Mg2CdZnTe4 (Pmm2) by PET-MAD-S 1.6 (machine-learned potential) -> transverse elastic wave velocity in the polycrystal 1.779 km/s, Debye temperature from elastic constants 185.8 K